MgTiN2(10-14) slab (R-3m), sites: 1
functional: the study of adsorption in the RPA (on RPBE's orbitals and r²SCAN's structures)
adsorption energy of H in the RPA: 0.05 eV